Pt4BeZn3 (P4/mmm) was studied in r²SCAN, where its bulk modulus equals 205 GPa. Na3GdI2Br4 (P2_1/c) was studied in r²SCAN (remark: the magnetic order is undecided), where its largest atomic moment equals 6.97 μB, its magnetisation equals 0.25 T and its lead of parallel spins over the best other order equals 0.0 meV per magnetic atom.